rev-vdW-DF2 predicts that bis(N,N'-diisopropylacetamidinato)iron adsorbed on bare Cu(111) (coverage 0.67 per nm², intact) (remark: the same calculation in r2SCAN+rVV10 missed its lab check; partly dissociated, with a bond stretched by over 18%) has an energy of adsorption, negative when adsorption is favorable of -1.51 eV.
rev-vdW-DF2//r2SCAN+rVV10 gives AsH3 adsorbed on Si0.5Ge0.5(100)-(2×1), with one H on each dimer atom (coverage 0.82 per nm², intact) (remark: not checked against measurements; one random arrangement of the alloy) an energy of adsorption, negative when adsorption is favorable of -0.20 eV.
rev-vdW-DF2//r2SCAN+rVV10 gives AlMe2(OiPr) adsorbed on a free monolayer of MoS2 (coverage 0.72 per nm², intact) (remark: not checked against measurements; counts from the monomer, though the vapour can be largely dimers) an energy of adsorption, negative when adsorption is favorable of -0.64 eV.
RPBE//rev-vdW-DF2 predicts that F-precovered Ir(211) (11.0 F per nm²) with adsorbed N<sub>2</sub> (1.09 nm² cell) (remark: the same calculation in rev-vdW-DF2 missed its lab check on clean surfaces; the layer rearranges into a higher form than its reference, and a lower one may exist) has an E<sub>ad</sub> (negative = bound) of 0.64 eV and a change in adsorption energy relative to the clean surface (positive = weaker binding) of 1.26 eV.